r2SCAN run on CuNa5As2 (C2/m, no. 12) finished: median energy of optical transitions = 3.628 eV
PBEsol run on NaTePO5 (P-1, no. 2) finished: median energy of optical transitions = 7.974 eV
HSE06 run on Hg2SiGeO6 (R-3, no. 148) finished: median energy of optical transitions = 11.06 eV, HgGeO3–HgSiO3 mixing energy (R-3c endmembers as reference) = -0.669 meV/atom
HSE06 run on Fe2Ge8As3P5 (P1, no. 1) finished: median energy of optical transitions = 4.798 eV
HSE06 run on Li3BiO4 (Fmmm) finished: median energy of optical transitions = 7.704 eV
PBEsol run on SnAg4Mg2GeSe8 (C2, no. 5) finished: median energy of optical transitions = 3.536 eV, MgAg2GeSe4–MgAg2SnSe4 mixing energy (I-4 endmembers as reference) = 2.332 meV/atom
r2SCAN run on RhPSe (P213) finished: median energy of optical transitions = 3.361 eV
r²SCAN+D4 run on As2SSe2 (C2/m) finished: median energy of optical transitions = 2.454 eV
HLE16 run on 2H-silicon carbide finished: median energy of optical transitions = 7.794 eV
PBEsol run on AuRb5O2Te (P4/mmm, no. 123) finished: median energy of optical transitions = 5.451 eV
mBEEF run on Sn2SeS (Pm) finished: median energy of optical transitions = 2.530 eV
r2SCAN run on hafnium germanate (P4/nbm, no. 125) finished: median energy of optical transitions = 10.00 eV
r²SCAN0 run on SnSbSe3 (R-3) (remark: doubtful: the run may have ended in a false, metastable or unconverged electronic or spin state) finished: median energy of optical transitions = 3.349 eV
r2SCAN run on CuGaBr4 (C2) finished: median energy of optical transitions = 7.919 eV
PBEsol run on MgSr2H6 (P-3m1, no. 164) finished: median energy of optical transitions = 5.671 eV
HSE06 run on MgCa2Te3 (Immm, no. 71) finished: median energy of optical transitions = 5.621 eV
r2SCAN run on Na6AsPS8 (Pm, no. 6) finished: median energy of optical transitions = 7.384 eV, Na3AsS4–Na3PS4 mixing energy (Pmn21 endmembers as reference) = 0.322 meV/atom
PBEsol run on BiCa4Te2Br (Cccm, no. 66) finished: median energy of optical transitions = 3.832 eV
r2SCAN run on BeMg2Hg2Se3Te2 (Cm, no. 8) finished: median energy of optical transitions = 4.853 eV, Hg2Be3Se3Te2–Hg2Mg3Se3Te2 mixing energy (Cm endmembers as reference) = 26.38 meV/atom
rev-vdW-DF2 run on InGaTe3 (Cmc21) finished: median energy of optical transitions = 2.589 eV
HSE06 run on Co3RhAs4S4 (R3) finished: median energy of optical transitions = 4.507 eV, RhAsS–CoAsS mixing energy (P213 endmembers as reference) = 10.12 meV/atom
HSE06 run on SnC2N4 (Pn-3m, no. 224) finished: median energy of optical transitions = 8.874 eV
HSE06+BSE run on SnSi3 (P1, no. 1) finished: median energy of optical transitions = 2.716 eV
PBEsol run on TiZr3Lu4O14 (R-3m, no. 166) finished: median energy of optical transitions = 8.000 eV